RPBE//r2SCAN+rVV10 predicts that gaseous AlF(NMe2)2 (remark: only r2SCAN+rVV10 has a lab check's verdict) has an E(dimer) − 2E(monomer), per dimer of -1.69 eV.